monoclinic GaZn8Mg3 (Cm), neutral Zn monovacancy (site 5 of 6), calculated in a cell of 36 atoms by PBEsol => average outward movement of the atoms coordinating the defect site -0.140 Å, largest displacement of a host atom 0.226 Å
rhombohedral YLaSbTe (R3m), neutral Sb monovacancy, calculated in a cell of 28 atoms by r2SCAN => average outward movement of the atoms coordinating the defect site 0.029 Å, largest displacement of a host atom 0.053 Å
tetragonal ZrYAs (I4/mmm), neutral Zr monovacancy, calculated in a cell of 30 atoms by r2SCAN => average outward movement of the atoms coordinating the defect site -0.110 Å, largest displacement of a host atom 0.343 Å
monoclinic NbCaSr2O6 (P2_1/c), neutral Nb monovacancy, calculated in a cell of 40 atoms by r2SCAN => average outward movement of the atoms coordinating the defect site -0.296 Å, largest displacement of a host atom 1.880 Å
rhombohedral Sr2NaKBr6 (R3), neutral Br monovacancy (site 2 of 2), calculated in a cell of 30 atoms by HSE06 => average outward movement of the atoms coordinating the defect site -0.117 Å, largest displacement of a host atom 0.265 Å
monoclinic In2Ca5 (C2/c), neutral In monovacancy, calculated in a cell of 28 atoms by r2SCAN => average outward movement of the atoms coordinating the defect site 0.079 Å, largest displacement of a host atom 0.352 Å
hexagonal PtY3Mg3Si2 (P-62m), neutral Y-on-Mg antisite defect, calculated in a cell of 27 atoms by r2SCAN => average outward movement of the atoms coordinating the defect site 0.053 Å, largest displacement of a host atom 0.089 Å
monoclinic Pd3RhGe4 (Pm), neutral Rh monovacancy, calculated in a cell of 32 atoms by r2SCAN => average outward movement of the atoms coordinating the defect site -0.062 Å, largest displacement of a host atom 0.124 Å
monoclinic AlIn6P3As4 (Cm), neutral In monovacancy (site 4 of 6), calculated in a cell of 42 atoms by r2SCAN (remark: doubtful: the cells may differ in a second way, such as a distortion that only some of them made, so their differences needn't come from the stated change) => average outward movement of the atoms coordinating the defect site 0.020 Å, largest displacement of a host atom 0.282 Å
antiperovskite PdCo3N, neutral Pd monovacancy, calculated in a cell of 40 atoms by r2SCAN => average outward movement of the atoms coordinating the defect site -0.002 Å, largest displacement of a host atom 0.023 Å
tetragonal GaAg2BaGe (P4/nmm), neutral Ba monovacancy, calculated in a cell of 30 atoms by r2SCAN => average outward movement of the atoms coordinating the defect site -0.069 Å, largest displacement of a host atom 0.215 Å
orthorhombic IrRuO4 (Cmmm), neutral Ru-on-Ir antisite defect, calculated in a cell of 24 atoms by r2SCAN => average outward movement of the atoms coordinating the defect site -0.015 Å, largest displacement of a host atom 0.021 Å
cubic MoW7 (Im-3m), neutral W monovacancy (next to 8 W), calculated in a cell of 32 atoms by r2SCAN => average outward movement of the atoms coordinating the defect site -0.025 Å, largest displacement of a host atom 0.026 Å
Sc3SnN2 (P63/mmc), neutral Sc-on-Sn antisite, 36-atom cell by r2SCAN => average outward movement of the atoms coordinating the defect site 0.026 Å, largest displacement of a host atom 0.086 Å
monoclinic BiIn2SbTe4 (P2/m), neutral In-on-Bi antisite defect, calculated in a cell of 32 atoms by r2SCAN => average outward movement of the atoms coordinating the defect site 0.010 Å, largest displacement of a host atom 0.059 Å
trigonal Zr2HfB6 (P-31m), neutral B monovacancy, calculated in a cell of 27 atoms by r2SCAN => average outward movement of the atoms coordinating the defect site 0.112 Å, largest displacement of a host atom 0.121 Å
monoclinic Au6TiZr (C2/m), neutral Zr monovacancy, calculated in a cell of 32 atoms by r2SCAN => average outward movement of the atoms coordinating the defect site -0.057 Å, largest displacement of a host atom 0.158 Å
monoclinic Al2Pt2Mo7Nb5 (Pm), neutral Mo-on-Al antisite defect (next to 7 Mo and 5 Nb), calculated in a cell of 32 atoms by r2SCAN => average outward movement of the atoms coordinating the defect site 0.012 Å, largest displacement of a host atom 0.034 Å
cubic CuTi3 (Pm-3n), neutral Ti-on-Cu antisite defect, calculated in a cell of 32 atoms by r2SCAN => average outward movement of the atoms coordinating the defect site 0.037 Å, largest displacement of a host atom 0.054 Å
monoclinic Ga3In2AsSb4 (Cm), neutral Ga monovacancy (site 3 of 3), calculated in a cell of 30 atoms by r2SCAN => average outward movement of the atoms coordinating the defect site -0.259 Å, largest displacement of a host atom 0.279 Å
monoclinic Ru2MoZr3Si3 (Cm), neutral Si-on-Ru antisite defect, calculated in a cell of 27 atoms by r2SCAN => average outward movement of the atoms coordinating the defect site 0.001 Å, largest displacement of a host atom 0.271 Å
tetragonal GaRu4Ti5 (P4/mmm), neutral Ru monovacancy (site 2 of 2), calculated in a cell of 40 atoms by r2SCAN => average outward movement of the atoms coordinating the defect site -0.074 Å, largest displacement of a host atom 0.077 Å
hexagonal Zn3YMg3 (P6_3/m), neutral Mg-on-Y antisite defect, calculated in a cell of 28 atoms by r2SCAN => average outward movement of the atoms coordinating the defect site -0.150 Å, largest displacement of a host atom 0.256 Å
rhombohedral GaIn7As5Sb3 (R3m), neutral Sb monovacancy (site 1 of 3), calculated in a cell of 48 atoms by r2SCAN => average outward movement of the atoms coordinating the defect site -0.298 Å, largest displacement of a host atom 0.806 Å
orthorhombic MnRb2Se2 (Ibam), neutral Rb monovacancy, calculated in a cell of 30 atoms by r2SCAN (remark: not the ground state) => average outward movement of the atoms coordinating the defect site -0.025 Å, largest displacement of a host atom 0.287 Å
tetragonal AlRh4La2Ge3 (P-4m2), neutral Rh monovacancy (site 3 of 3), calculated in a cell of 30 atoms by r2SCAN => average outward movement of the atoms coordinating the defect site -0.076 Å, largest displacement of a host atom 0.164 Å
rhombohedral AgIr3Sc4 (R-3m), neutral Ir-on-Ag antisite defect, calculated in a cell of 32 atoms by r2SCAN => average outward movement of the atoms coordinating the defect site -0.041 Å, largest displacement of a host atom 0.046 Å
orthorhombic PtAgScO4 (Imma), neutral Ag monovacancy, calculated in a cell of 28 atoms by r2SCAN => average outward movement of the atoms coordinating the defect site -0.003 Å, largest displacement of a host atom 0.068 Å
tetragonal Ga2Ru2YC (P4/mmm), neutral Ga monovacancy, calculated in a cell of 24 atoms by r2SCAN => average outward movement of the atoms coordinating the defect site 0.017 Å, largest displacement of a host atom 0.102 Å
tetragonal ZnRh4La2Ge3 (P-4m2), neutral Rh-on-Ge antisite defect (4-fold site), calculated in a cell of 30 atoms by r2SCAN => average outward movement of the atoms coordinating the defect site 0.094 Å, largest displacement of a host atom 0.182 Å
orthorhombic Cu4La2CaSi4 (Immm), neutral Cu monovacancy (4-fold site), calculated in a cell of 33 atoms by r2SCAN => average outward movement of the atoms coordinating the defect site 0.064 Å, largest displacement of a host atom 0.113 Å
triclinic molybdenum(VI) oxide (P1), neutral Mo monovacancy (site 3 of 4), calculated in a cell of 32 atoms by PBEsol => average outward movement of the atoms coordinating the defect site -0.076 Å, largest displacement of a host atom 1.303 Å